Crystal; System; Method; Remark; Result
Au on free-standing 1L h-BN with a V_B under +4% biaxial strain (tensile); adatom at its binding site; r2SCAN+rVV10; this method missed its lab check; out-of-plane distance from the center plane of the sheet 1.04 Å
isolated Au atom on suspended defect-free graphene, strained 4% biaxially in tension; adatom at its binding site; r2SCAN+rVV10; this method missed its lab check; out-of-plane distance from the center plane of the sheet 2.33 Å
single Re atom on free-standing monolayer 1H-MoS2 with a V_MoS6 vacancy complex (one Mo and its six S neighbours missing); adatom at its binding site; r2SCAN+rVV10; this method missed its lab check; out-of-plane distance from the center plane of the sheet 0.33 Å
Zn adatom on a free-standing graphene monolayer with one missing C atom; adatom at its binding site; r2SCAN+rVV10; this method missed its lab check; out-of-plane distance from the center plane of the sheet 1.20 Å
one Ta atom on free-standing pristine monolayer GaSe; at its deepest site; r2SCAN+rVV10; a lower state that displaces an atom of the sheet isn't counted; "out-of-plane distance from the center plane of the sheet 0.00 Å; Bader partial charge of tantalum 0.75 e; Hirshfeld spin population of Ta, N↑ − N↓ 0.57 μ_B; net spin magnetization 1 μ_B; distance of closest approach between Ta and Ga atoms 2.58 Å; distance of closest approach between Ta and Se atoms 2.98 Å"
one K atom on a free-standing octahedral (1T) TiS2 monolayer missing one S atom from the upper face and a nearest S atom from the lower face; activated state for permeation through the membrane; r2SCAN+rVV10; -; "out-of-plane distance from the center plane of the sheet 0.09 Å; Bader partial charge of potassium 0.78 e; Hirshfeld spin population of K, N↑ − N↓ 0.01 μ_B; net spin magnetization 5 μ_B; distance of closest approach between K and S atoms 2.91 Å; distance of closest approach between K and Ti atoms 3.10 Å"
one S atom on free-standing graphene with a six-atom hole (one ring) whose 6 rim atoms are replaced by O; where it lands; r2SCAN+rVV10; -; "vertical distance from the central plane of the sheet 1.91 Å; AIM atomic charge q(S) -0.08 e; magnetic moment in the PAW sphere of S 0.00 μB; minimum interatomic distance d_min between guest sulfur and the sheet's carbon 1.86 Å; maximum displacement of the membrane atoms 0.34 Å; total magnetic moment μ_tot (spin contribution) 0.00 μ_B"
one V atom on free-standing monolayer 1H-MoSe2 with two Se vacancies, one in each face and as close as they can be; at the transition state for passing through; r2SCAN+rVV10; -; "out-of-plane distance from the center plane of the sheet 0.06 Å; Bader partial charge of vanadium 1.04 e; Hirshfeld spin population of V, N↑ − N↓ 0.67 μ_B; net spin magnetization 1 μ_B; distance of closest approach between V and Mo atoms 2.13 Å; distance of closest approach between V and Se atoms 2.34 Å"
one Nb atom on suspended single-layer 1H-TaS2 with two vertically aligned S vacancies, one per face; adatom at its binding site; rev-vdW-DF2; the same calculation in r2SCAN+rVV10 missed its lab check; out-of-plane distance from the center plane of the sheet 1.65 Å
one Ni atom on an ideal, vacancy-free GaSe ML membrane (freestanding); at the preferred binding site; r2SCAN+rVV10; -; "out-of-plane distance from the center plane of the sheet 0.00 Å; Bader partial charge of nickel -0.11 e; Hirshfeld spin population of Ni, N↑ − N↓ 0.00 μ_B; net spin magnetization 0 μ_B; distance of closest approach between Ni and Se atoms 2.43 Å; distance of closest approach between Ni and Ga atoms 2.52 Å"
one Y atom on free-standing monolayer 1H-WS2 with two neighbouring empty S columns; where it lands; r2SCAN+rVV10; this method missed its lab check; out-of-plane distance from the center plane of the sheet 2.28 Å
single Ir atom on freestanding graphene with a double vacancy; activated state for permeation through the membrane; r2SCAN+rVV10; -; "out-of-plane distance from the center plane of the sheet 0.00 Å; Bader partial charge of iridium 0.67 e; distance of closest approach between Ir and C atoms 1.87 Å; energy required to deform the sheet 2.73 eV"
one Ga atom on suspended single-layer 1H-MoSe2 with two vertically aligned Se vacancies, one per face; adatom at its binding site; r2SCAN+rVV10; this method missed its lab check; out-of-plane distance from the center plane of the sheet 2.67 Å
one Mn atom on a perfect hexagonal SiO2 bilayer sheet without a substrate; adatom at its binding site; r2SCAN+rVV10; this method missed its lab check; out-of-plane distance from the center plane of the sheet 5.13 Å
single Mo atom on free-standing graphene with a divacancy, 4 rim atoms replaced by N and O in turn; adatom at its binding site; r2SCAN+rVV10; this method missed its lab check; out-of-plane distance from the center plane of the sheet 0.64 Å
one V atom on a free-standing pristine TaS2 monolayer with the trigonal prismatic 1H structure; activated state for permeation through the membrane; rev-vdW-DF2; -; "out-of-plane distance from the center plane of the sheet 0.54 Å; Bader partial charge of vanadium 1.10 e; Hirshfeld spin population of V, N↑ − N↓ 0.00 μ_B; net spin magnetization 0 μ_B; distance of closest approach between V and S atoms 2.19 Å; distance of closest approach between V and Ta atoms 2.51 Å"
one H atom on free-standing graphene with a six-atom hole (one ring); where it comes down on the surface; r2SCAN+rVV10; -; "vertical distance from the central plane of the sheet 0.00 Å; AIM atomic charge q(H) 0.07 e; magnetic moment in the PAW sphere of H 0.00 μB; minimum interatomic distance d_min between guest hydrogen and the sheet's carbon 1.09 Å; maximum displacement of the membrane atoms 0.06 Å; total magnetic moment μ_tot (spin contribution) 1 μ_B"
single Cu adatom on free-standing pristine monolayer h-BN under 6% biaxial tensile strain; adatom at its binding site; r2SCAN+rVV10; this method missed its lab check; out-of-plane distance from the center plane of the sheet 2.04 Å
single Co adatom on free-standing pristine monolayer h-BN under 6% biaxial tensile strain; activated state for permeation through the membrane; r2SCAN+rVV10; -; "out-of-plane distance from the center plane of the sheet 0.00 Å; Bader partial charge of cobalt 0.40 e; Hirshfeld spin population of Co, N↑ − N↓ 0.96 μ_B; net spin magnetization 1 μ_B; distance of closest approach between Co and N atoms 1.76 Å; distance of closest approach between Co and B atoms 1.79 Å"
one Re atom on a free-standing pristine MoSe2 monolayer with the trigonal prismatic 1H structure; adatom at its binding site; r2SCAN+rVV10; this method missed its lab check; out-of-plane distance from the center plane of the sheet 2.65 Å
single Na atom adsorbed on a free-standing 1H-MoS2 monolayer containing one substitutional Re at one Mo site; adatom at its binding site; r2SCAN+rVV10; this method missed its lab check; out-of-plane distance from the center plane of the sheet 3.57 Å
Bi adatom on free-standing 1H-MoTe2 monolayer with a Mo monovacancy; activated state for permeation through the membrane; r2SCAN+rVV10; -; "out-of-plane distance from the center plane of the sheet 1.85 Å; Bader partial charge of bismuth 0.36 e; Hirshfeld spin population of Bi, N↑ − N↓ 0.60 μ_B; net spin magnetization 1 μ_B; distance of closest approach between Bi and Te atoms 2.77 Å; energy required to deform the sheet 2.07 eV"
one Pb atom on free-standing pristine monolayer 1T-PtSe2; at its deepest site; r2SCAN+rVV10; -; "out-of-plane distance from the center plane of the sheet 2.72 Å; Bader partial charge of lead 0.82 e; Hirshfeld spin population of Pb, N↑ − N↓ 0.00 μ_B; net spin magnetization 0 μ_B; distance of closest approach between Pb and Se atoms 2.76 Å; distance of closest approach between Pb and Pt atoms 2.83 Å"
single Mo atom on freestanding 1H-WSe2 monolayer with two adjacent Se column vacancies (four Se atoms missing); adatom at its binding site; r2SCAN+rVV10; this method missed its lab check; out-of-plane distance from the center plane of the sheet 1.48 Å